{"formula": "Si(111):H with one H per top Si", "case": "etch step (*Si)3SiH + Br2(g) → (*Si)2SiHBr + *SiBr (Br2 breaking the Si-Si back bond), simulation cell with a 1.15 nm² cross-section parallel to the surface", "xc": "transition-state theory on rev-vdW-DF2//r²SCAN+rVV10", "remark": "r2SCAN+rVV10 missed its lab check on barriers; a lower path may exist", "log10 of the rate of crossing the barrier in s⁻¹ (from the gas at 1 Torr, per free site, 25 °C)": -7.9, "log10 of the rate of crossing the barrier in s⁻¹ (from the gas at 1 Torr, per free site, 250 °C)": -3.6, "log10 of the rate of crossing the barrier in s⁻¹ (from the gas at 1 Torr, per free site, 600 °C)": -1.2, "log10 of the rate constant of crossing the barrier in s⁻¹ (from the adsorbed state, 25 °C)": -2.4, "log10 of the rate constant of crossing the barrier in s⁻¹ (from the adsorbed state, 250 °C)": 4.0, "log10 of the rate constant of crossing the barrier in s⁻¹ (from the adsorbed state, 600 °C)": 7.3}
{"formula": "amorphous SiO₂ (4.1 OH/nm²)", "case": "etch step (*O)3Si(OH) + COF2(g) → (*O)3SiF + COF(OH)(g) (COF2 replacing OH), initial Si site coordination: 4 O at 1.59/1.61/1.64/1.65 Å, A_cell = 1.45 nm²", "xc": "transition-state theory on ωB97M-V//r²SCAN+rVV10", "remark": "r2SCAN+rVV10 missed its lab check on barriers; one patch of a glass that a learned potential made; one site of one small amorphous model; the surface is metastable, as it has a lower form", "log10 of the rate of crossing the barrier in s⁻¹ (from the gas at 1 Torr, per free site, 25 °C)": -17.5, "log10 of the rate of crossing the barrier in s⁻¹ (from the gas at 1 Torr, per free site, 250 °C)": -10.0, "log10 of the rate of crossing the barrier in s⁻¹ (from the gas at 1 Torr, per free site, 600 °C)": -5.8, "log10 of the rate constant of crossing the barrier in s⁻¹ (from the adsorbed state, 25 °C)": -13.4, "log10 of the rate constant of crossing the barrier in s⁻¹ (from the adsorbed state, 250 °C)": -2.9, "log10 of the rate constant of crossing the barrier in s⁻¹ (from the adsorbed state, 600 °C)": 2.7}
{"formula": "H-terminated Ge(110) except at the reaction site", "case": "reaction PH3(g) → PH2* + H* (dissociative adsorption) at two bonded surface atoms (bare Ge and bare Ge), cell cross-section 1.36 nm² parallel to the surface", "xc": "transition-state theory on rev-vdW-DF2//r²SCAN+rVV10", "remark": "r2SCAN+rVV10 missed its lab check on barriers", "log10 of the rate of crossing the barrier in s⁻¹ (from the gas at 1 Torr, per free site, 300 °C)": 0.2, "log10 of the rate of crossing the barrier in s⁻¹ (from the gas at 1 Torr, per free site, 400 °C)": 0.5, "log10 of the rate of crossing the barrier in s⁻¹ (from the gas at 1 Torr, per free site, 500 °C)": 0.7, "log10 of the rate constant of crossing the barrier in s⁻¹ (from the adsorbed state, 300 °C)": 5.2, "log10 of the rate constant of crossing the barrier in s⁻¹ (from the adsorbed state, 400 °C)": 6.3, "log10 of the rate constant of crossing the barrier in s⁻¹ (from the adsorbed state, 500 °C)": 7.0}
{"formula": "clean Si0.5Ge0.5(001)-2×1, strained to the lattice of Si (−2.0%)", "case": "reaction SiH4(g) → SiH3* + H* (dissociative adsorption) at the two atoms of one dimer (bare Si and bare Si), 2.36 nm² cell", "xc": "transition-state theory on rev-vdW-DF2//r²SCAN+rVV10", "remark": "r2SCAN+rVV10 missed its lab check on barriers; one random arrangement of the alloy", "log10 of the rate of crossing the barrier in s⁻¹ (from the gas at 1 Torr, per free site, 400 °C)": 1.9, "log10 of the rate of crossing the barrier in s⁻¹ (from the gas at 1 Torr, per free site, 600 °C)": 2.2, "log10 of the rate of crossing the barrier in s⁻¹ (from the gas at 1 Torr, per free site, 800 °C)": 2.4, "log10 of the rate of crossing the barrier in s⁻¹ (from the gas at 1 Torr, per free site, 1000 °C)": 2.6, "log10 of the rate constant of crossing the barrier in s⁻¹ (from the adsorbed state, 400 °C)": 8.8, "log10 of the rate constant of crossing the barrier in s⁻¹ (from the adsorbed state, 600 °C)": 9.6}